Calculated properties

When HfTe2 [P-3c1] is calculated with optB86b-vdW, the sliding energy barrier is 0.41 meV Å⁻² and the barrier height for layer gliding (at the higher-barrier gap where there are two) is 0.41 meV Å⁻².

We ran DFT-r2SCAN on Ti2ZnSb3 [P4_2/nmc] and found that its magnetic moment is 0.17 Bohr magnetons per atom.

When Be7H12F2 [P3_2] is calculated with DFT-r2SCAN, the crystal density is 1.08 g/cc, the energy relative to the most stable decomposition products is 38 meV per atom and the cohesive energy of the solid is 3.22 eV/atom.

We ran DFT-r2SCAN on Li2Zr6Ta3C6O6 [C2/m] and found that its ΔEf is -1.93 eV/atom.

We ran DFT-r2SCAN on CoNi12Ga3 [Im-3m] and found that its bulk elastic modulus is 206 GPa.

When IrCu2Zn5 [P4/mmm] is calculated with DFT-r2SCAN, the V/N is 13.0 Å³/atom.

When Cu9Sb3BTe12 [R3] is calculated with DFT-r2SCAN, the magnetic moment is 0.00 Bohr magnetons per atom.

We ran r2SCAN+D4 on Cd(NH3)F2·H2O [Cm] and found that its modulus of rigidity is 20 GPa and its Young's modulus is 52 GPa.

We ran DFT-r2SCAN on Ta5C4N [I4/m] and found that its magnetic moment is 0.00 Bohr magnetons per atom.

We ran DFT-r2SCAN on the (111) surface of Ta3B2 [P4/mbm] and found that its work function Φ is 4.57 eV.

We ran DFT-PBEsol on CuBe4AlO6 [P6_3/mmc] and found that its crystal density is 3.95 g/cc and its energy relative to the most stable decomposition products is 7 meV per atom.

When NiGe2F6 [Pa-3] is calculated with r2SCANh, the theoretical minimum direct energy gap is 4.89 eV, the crystal density is 3.62 g/cc and the energy relative to the most stable decomposition products is 42 meV per atom.

We ran DFT-HSE06 on GaB2N3 [Cmc2_1] and found that its theoretical minimum direct energy gap is 6.65 eV, its theoretical band gap with SOC is 6.55 eV, its crystal density is 5.04 g/cc and its energy relative to the most stable decomposition products is 204 meV per atom.

When Sc2ZrO5 [Cmcm] is calculated with DFT-HSE06, the theoretical band gap Eg is 6.21 eV.

We ran DFT-r2SCAN on a TiAg2Au(1 1 0) slab [P4/nmm] and found that its γ_surf is 1.26 J m⁻².

When V2W8Mo2O35 [P-1] is calculated with DD-RSH-CAM with spin-orbit coupling, the theoretical band gap Eg is 3.39 eV.

When the (0001) surface of Pt9Au6B2 [P31m] (slab: large) is calculated with learned potential, on a structure that it relaxed and DFT didn't, the carbon adsorption energy predicted by a machine-learning interatomic potential on a structure optimised by the potential rather than by DFT is 4.81 eV, the CH3 adsorption energy from a machine learning potential (structure relaxed with that potential, not DFT) is 0.99 eV and the MLIP-predicted ΔE_C* − ΔE_CH3* on a structure relaxed with the MLIP only is 3.82 eV.

When Bi6Al5IrW6O36 [P321] is calculated with DFT-r2SCAN, the V/N is 12.4 Å³/atom.

We ran DFT-r2SCAN on a chalcopyrite LiInSe2(1 1 0) slab and found that its ionization potential (IP) is 6.22 eV.

We ran r2SCAN+rVV10, averaged at 300 K on Li2TeO4 [Pbcn] and found that its average effective mass of holes is 2.79 m₀.

When LiAcMo6Se6S2 [P1] is calculated with r2SCAN+rVV10, the modulus of rigidity is 44 GPa and the Young's modulus is 111 GPa.

When Ti6NbV7S26 [P-3] is calculated with DFT-r2SCAN, the theoretical band gap Eg is 0.00 eV.

We ran DFT-r2SCAN on an AuBe7Si(0001) slab [P-3m1] and found that its work function Φ is 4.39 eV.

We ran r2SCAN+rVV10 on K2PtAs2 [Cmcm] and found that its ΔEf is -0.60 eV/atom.